DFT results

Magnéli phase trivanadium pentoxide in P2/c, No. 13; r2SCAN+U, with PBEsol+U's ε∞; top of the phonon spectrum at Γ with the LO–TO correction applied 745 cm^-1; largest principal refractive index 3.41
FeSb3(PO4)6 in R3; r2SCAN+U, with HSE06's ε∞; top of the phonon spectrum at Γ with the LO–TO correction applied 1284 cm^-1; 1/ε_∞ − 1/ε_0 0.212
FeV2O6 in C2/m, No. 12; r2SCAN+U, with HSE06's ε∞; top of the phonon spectrum at Γ with the LO–TO correction applied 983 cm^-1; largest principal refractive index 2.31
Bi2ZnFe2O8(OH)2 in P21/c, No. 14; r2SCAN+U, with PBEsol+U's ε∞; top of the phonon spectrum at Γ with the LO–TO correction applied 3407 cm^-1
clinopyroxene SrMnGe2O6; r2SCAN+U, with HSE06's ε∞; top of the phonon spectrum at Γ with the LO–TO correction applied 863 cm^-1
ilmenite nickel titanium trioxide; r2SCAN+U, with HSE06's ε∞; top of the phonon spectrum at Γ with the LO–TO correction applied 788 cm^-1
Ag2MnV2O7 in P-421m, No. 113; r2SCAN+U, with HSE06's ε∞; top of the phonon spectrum at Γ with the LO–TO correction applied 946 cm^-1; largest principal refractive index 1.95
Mg2NiTa2O8 in C2/c, No. 15; r2SCAN+U, with HSE06's ε∞; top of the phonon spectrum at Γ with the LO–TO correction applied 865 cm^-1
Sr5Mn5O13 in P4/m, No. 83; r2SCAN+U, with PBEsol+U's ε∞; top of the phonon spectrum at Γ with the LO–TO correction applied 718 cm^-1; static birefringence Δn(0) 0.15
NaCa3MgFeSi4O14 in P1, No. 1; r2SCAN+U, with HSE06's ε∞; top of the phonon spectrum at Γ with the LO–TO correction applied 1101 cm^-1
Gd3InO6 in Ia-3, No. 206; r2SCAN+rVV10, with HSE06's ε∞; top of the phonon spectrum at Γ with the LO–TO correction applied 597 cm^-1; total width Δω of the hyperbolic spectral ranges 0 cm^-1
barium monoferrite (BaFe2O4) in Cmc21, No. 36; r2SCAN+U, with HSE06's ε∞; top of the phonon spectrum at Γ with the LO–TO correction applied 800 cm^-1
WMo2O6 in P42/mnm; r2SCAN+U, with PBEsol+U's ε∞; top of the phonon spectrum at Γ with the LO–TO correction applied 819 cm^-1
vanadium(II) oxide (VO) in Pmmn, No. 59; r2SCAN, with HSE06's ε∞; top of the phonon spectrum at Γ with the LO–TO correction applied 645 cm^-1
Mg2CoTa2O8 in C2/c, No. 15; r2SCAN, with HSE06's ε∞; top of the phonon spectrum at Γ with the LO–TO correction applied 851 cm^-1; static birefringence Δn(0) 0.841
FeP3O9 in Cc; r2SCAN+U, with HSE06's ε∞; top of the phonon spectrum at Γ with the LO–TO correction applied 1329 cm^-1; 1/ε_∞ − 1/ε_0 0.211
brownmillerite (C4AF); r2SCAN+U, with HSE06's ε∞; top of the phonon spectrum at Γ with the LO–TO correction applied 892 cm^-1
Co2Te3O8 in C2/c, No. 15; r2SCAN+U, with PBEsol+U's ε∞; top of the phonon spectrum at Γ with the LO–TO correction applied 749 cm^-1; static birefringence Δn(0) 2.023
chromium(III) tantalate (CrTaO4) in I41md, No. 109; r2SCAN+U, with HSE06's ε∞; top of the phonon spectrum at Γ with the LO–TO correction applied 858 cm^-1; static birefringence Δn(0) 1.02
beta-VTeO4; r2SCAN, with HSE06's ε∞; top of the phonon spectrum at Γ with the LO–TO correction applied 1019 cm^-1
LiCrMo2O8 in P-1; r2SCAN+U, with HSE06's ε∞; top of the phonon spectrum at Γ with the LO–TO correction applied 1019 cm^-1; largest principal refractive index 1.98
manganese(II) aluminate spinel in Fd-3m, No. 227; r2SCAN+U, with HSE06's ε∞; top of the phonon spectrum at Γ with the LO–TO correction applied 815 cm^-1; 1/ε_∞ − 1/ε_0 0.194
ZnCo3Fe8O16 in P1, No. 1; r2SCAN+U, with HSE06's ε∞; top of the phonon spectrum at Γ with the LO–TO correction applied 695 cm^-1; static birefringence Δn(0) 0.135
NbVO4 in P21/c; r2SCAN+U, with HSE06's ε∞; top of the phonon spectrum at Γ with the LO–TO correction applied 833 cm^-1; largest principal refractive index 2.47
potassium ozonide (KO3) in I4/mcm, No. 140; r2SCAN, with HSE06's ε∞; top of the phonon spectrum at Γ with the LO–TO correction applied 1084 cm^-1; static birefringence Δn(0) 0.272
Li3V5O10 in P-1, No. 2; r2SCAN+U, with HSE06's ε∞; top of the phonon spectrum at Γ with the LO–TO correction applied 847 cm^-1; largest principal refractive index 2.27
ScCrTeO6 in P321, No. 150; r2SCAN, with HSE06's ε∞; top of the phonon spectrum at Γ with the LO–TO correction applied 787 cm^-1; static birefringence Δn(0) 0.15
Li4V7O12 in C2/m, No. 12; r2SCAN+U, with HSE06's ε∞; top of the phonon spectrum at Γ with the LO–TO correction applied 720 cm^-1; largest principal refractive index 2.37
double perovskite Sr2GdRuO6; r2SCAN, with HSE06's ε∞; top of the phonon spectrum at Γ with the LO–TO correction applied 745 cm^-1
Zn3Mn9O16 in P-4m2, No. 115; r2SCAN+rVV10, with HSE06's ε∞; top of the phonon spectrum at Γ with the LO–TO correction applied 733 cm^-1
MoO(PO4) in P4/n, No. 85; r2SCAN+U+rVV10, with HSE06's ε∞; top of the phonon spectrum at Γ with the LO–TO correction applied 1213 cm^-1; static birefringence Δn(0) 0.565
Cu2NiSiO5 in C2/m, No. 12; r2SCAN+U, with HSE06's ε∞; top of the phonon spectrum at Γ with the LO–TO correction applied 1017 cm^-1; static birefringence Δn(0) 0.242